Computed values

Formula	Symmetry	Theory	Pu spin moment magnitude (with SOC) [μ_B]	Total spin moment (SOC included) [μB per formula unit]
sodium lanthanum plutonium sulfide Na3La2PuS6	C2/m	r2SCAN+rVV10	4.55	4.86